{"formula": "Co₃Ge", "sg": "Cmcm", "case": "ferromagnetic order", "xc": "SOGGA11", "ΔE_f [eV atom⁻¹]": -0.16}
{"formula": "Al₂Ga₃N₃P₂", "sg": "Cm", "xc": "DFT (r2SCAN)", "ΔE_f [eV atom⁻¹]": -0.67}
{"formula": "GdO₄Y", "sg": "Cm", "xc": "DFT (r2SCAN)", "ΔE_f [eV atom⁻¹]": -3.23}
{"formula": "Cs₂F₆Ge", "sg": "Fm3̄m", "xc": "DFT (r2SCAN)", "ΔE_f [eV atom⁻¹]": -3.02}
{"formula": "AsFMgO₄Pb", "sg": "C2/c", "xc": "hybrid DFT (HSE06)", "ΔE_f [eV atom⁻¹]": -2.03}
{"formula": "As₂Ba₂CaCd₂MgN₂", "sg": "Cm", "xc": "DFT (r2SCAN)", "ΔE_f [eV atom⁻¹]": -0.73}
{"formula": "MgNbPt2", "sg": "P4/mmm", "xc": "DFT (r2SCAN)", "ΔE_f [eV atom⁻¹]": -0.82}
{"formula": "SrHg4Ge3", "sg": "P4/mmm", "xc": "optB88-vdW", "ΔE_f [eV atom⁻¹]": -0.21}
{"formula": "Pt₂Se₅Te₃V₂", "sg": "P3m1", "xc": "OFR2", "remark": "doubtful: it includes the strain energy of another functional's geometry", "ΔE_f [eV atom⁻¹]": -0.49}
{"formula": "Ni2P", "sg": "P42/mnm", "xc": "MACE-MPA-0 (machine-learned potential)", "ΔE_f [eV atom⁻¹]": -0.15, "experimental value": "Ni2P (hexagonal, P-62m): formation enthalpy -184.9 kJ/mol (298 K)"}
{"formula": "AsP₃Sb₄Y₈", "sg": "I4/mmm", "xc": "DFT (r2SCAN)", "ΔE_f [eV atom⁻¹]": -1.55}
{"formula": "Mn₃MoTe₄", "sg": "P4̄3m", "xc": "MACE-MPA-0 (machine-learned potential)", "ΔE_f [eV atom⁻¹]": -0.06}
{"formula": "AuNb₂", "sg": "C2/m", "xc": "PET-OMat-S (machine-learned potential)", "ΔE_f [eV atom⁻¹]": -0.06}
{"formula": "C₃Ge₄Si₆Ta", "sg": "R3m", "xc": "DFT (PBEsol)", "ΔE_f [eV atom⁻¹]": 0.32}
{"formula": "GeLi₂PbS₃Se", "sg": "Cmc2₁", "case": "Cm site ordering, fraction of unlike pairs = 39%", "xc": "DFT (PBEsol)", "ΔE_f [eV atom⁻¹]": -0.81}
{"formula": "Au₃C₆KN₆Ni", "sg": "P312", "xc": "DFT (PBEsol)", "ΔE_f [eV atom⁻¹]": 0.29}
{"formula": "GaPt₆Sc", "sg": "P4/mmm", "xc": "SCAN+rVV10", "ΔE_f [eV atom⁻¹]": -0.87}
{"formula": "Sb₆SnTe₁₀", "sg": "R3̄m", "xc": "rVV10", "ΔE_f [eV atom⁻¹]": -0.14}
{"formula": "MgRu₄Ti₃", "sg": "R3̄m", "xc": "SevenNet-0 (machine-learned potential)", "ΔE_f [eV atom⁻¹]": -0.63}
{"formula": "Hg₃PbTe₄", "sg": "P4̄3m", "xc": "PBEsol+D3(BJ)", "ΔE_f [eV atom⁻¹]": 0.01}
{"formula": "CrMn₈Ta₆V", "sg": "I4/mmm", "xc": "DFT (r2SCAN)", "ΔE_f [eV atom⁻¹]": -0.03}
{"formula": "Pt₅Sc", "sg": "P6/mmm", "xc": "PET-OMat-S (machine-learned potential)", "ΔE_f [eV atom⁻¹]": -0.50}
{"formula": "CsGaO₂", "sg": "Fd3̄m", "xc": "DFT (r2SCAN)", "ΔE_f [eV atom⁻¹]": -1.96}
{"formula": "AlCuNiPt", "sg": "Pmmm", "xc": "DFT (PBEsol)", "ΔE_f [eV atom⁻¹]": -0.58}